First-principles data

formula; space group; case; method; remark; result
monoclinic HfO₂; -; V_O-Al_Hf, charge 0, spin 1/2, on the O site with 3 Hf at a mean 2.08 Å, about C1 symmetry, nucleus: Hf with 6 O at 2.03 to 2.22 Å, with the most spin; HSE06; "hardly checked against measurements for such a metal; the orbital term is left out, and may be large; the isotropic part lacks core polarization"; "A_iso(¹⁷⁷Hf) 208 MHz; axial part (A∥ − A_iso)/2 of the ¹⁷⁷Hf hyperfine tensor 13.9 MHz"
bare TiN(100) slab; -; "reaction SiMe2(nBu)(NMe2) → C8H20NSi* + H* (by C-H scission, with the H going to the surface's N; SiMe2(nBu)(NMe2) = butyl(dimethylamino)dimethylsilane), 10 Pa gas pressure, 1.16 nm² cell"; transition-state theory on optB88-vdW//r2SCAN+rVV10; "r2SCAN+rVV10 missed its lab check on sticking probabilities; crowded by its periodic images; the product can fall back, so it assumes a further step that takes 1 s; with estimated vibrations"; "lg(r_net / s⁻¹) per site, competing pathways excluded, T = 150 °C -10.7; lg(r_net / s⁻¹) per site, competing pathways excluded, T = 250 °C -11.3; lg(r_net / s⁻¹) per site, competing pathways excluded, T = 350 °C -12.3; lg(r_net / s⁻¹) per site, competing pathways excluded, T = 450 °C -13.0"
amorphous oxide with a metal composition of In:Ga:Zn = 5:1:3; -; "O atom (bonded to 3 In and 1 Zn; 3.43 Å from the defect) at interstitial H (charge -1; as a hydroxyl; nearest metals Zn at 2.6 Å, In at 2.8 Å, In at 2.9 Å, In at 3.1 Å and In at 3.1 Å)"; r2SCAN; "such values missed their lab check; a learned potential made the glass; metals trap two of the electrons, and in HSE06 such forms are almost never as stable as charge +1; includes a lasting rearrangement of the glass"; "C_Q(¹⁷O) -2.26 MHz; ηQ 0.77"
gas-phase dissociative ionization e⁻ + InH3(NHMe2) → InH3 + HNMe2⁺ + 2 e⁻; -; -; r2SCAN-D4//ωB97X-D3(BJ); not checked against measurements; thermodynamic threshold energy at 0 K 8.87 eV
pristine α-Al₂O₃(0001); -; "surface Al atom (bonded to 5 O; 0.7 Å below the adsorbate-free surface's top heavy atom) beside reacted GaMe3 (split into CH3Ga (on O) and 2 × CH3 (on Al)), surface coverage 0.73 nm⁻²"; r2SCAN on r2SCAN+rVV10 geometries; other products may be lower; "net Bader charge of the aluminum atom in the ground state 2.48 e; Bader charge of Al with the core hole (hole charge included) 2.92 e"
β-Si3N4(0001) with 6.0 NH2 and 6.0 NH per nm²; -; "band of the antisymmetric Mo-F stretch of F bonded to Mo (mixed with the torsion of NH2 bonded to Si; the lower in wavenumber of 2 such; one mode per cell) at the reacting site after the step N-MoF5* + NH3 → N-MoF4(NH2)* + HF (earlier: MoF6 binds at N-H and loses F as HF; one surface proton had also moved), 1.5 nm² cell"; r2SCAN+rVV10; "not checked against measurements; the product may have lower forms; less sure, as it couples to atoms that were held"; IR band intensity per simulation cell (electric field along the surface normal) 4.1 km/mol
wurtzite ZnO with Hf on 4.17% of the cation sites and compensating vacancies on 4.17% of the cation sites; -; stress-free, one quasi-random Zn44Hf2O48 cell; PBEsol; "the same calculation in r2SCAN+rVV10 missed its lab check; the gap is narrow, which makes responses unsure"; "ε∞,⊥ 5.01; ion-clamped dielectric constant parallel to c 5.09"
Si₂N₂O; Cmc2₁, No. 36; V_N defect, charge 0, spin 1/2, about C1 symmetry, nucleus: O with 2 Si at 1.63 to 1.64 Å, 3.88 Å from the atom with the most spin; DD-PBE0 on HSE06 geometries; "a lower, rearranged state exists; the state is in doubt"; "a_iso(¹⁷O) -27.7 MHz; anisotropic ¹⁷O hyperfine coupling constant b (A∥ = a + 2b) -2.25 MHz; nuclear quadrupole coupling constant of ¹⁷O -5.64 MHz; N↑ − N↓ in the atom's Voronoi cell 0.015 electrons"